At the HSE06-D3(BJ)//r2SCAN+rVV10 level, the reaction O-Al(OiPr)2* + H2O → O-Al(OH)(OiPr)* + iPrOH (co-reactant's ligand exchange; following O-H* + Al(OiPr)3 → O-Al(OiPr)2* + iPrOH; the grafted Al is bonded to one O and one OH of the surface) on α-cristobalite SiO₂(101) slab with 4.9 single Si–OH groups per square nanometer of surface (1.63 nm² surface cell) (remark: not checked against measurements) shows an adsorption energy before reaction (negative if bound) of -1.00 eV, a reaction energy (from the separated reactants to the separated products) of 1.11 eV, a reaction energy (from the separated reactants to the separated products, at the best site found) of 0.16 eV, a reaction energy (from the separated reactants to the adsorbed products, before desorption) of -0.84 eV and a desorption energy of the gaseous product of 1.95 eV.